Calculated properties

* gamma-TiAl in P4/mmm, (110) surface, 12.0 Å film: LDA (VWN) density of states within about 0.2 eV of the Fermi level 0.970 states/eV per atom
* tungsten digermanide in I4/mmm, (001) slab, 4.1 Å film: PBEsol density of states within about 0.2 eV of the Fermi level 1.238 states/eV per atom
* CdAu2Ca, (110) surface slab, about 7 Å thick, with In for the outermost Ca: r²SCAN (remark: doubtful) density of states within about 0.2 eV of the Fermi level 0.292 states/eV per atom
* MoTiN2 in P-6m2, (11-20) slab, 8.7 Å film: PBEsol density of states within about 0.2 eV of the Fermi level 0.673 states/eV per atom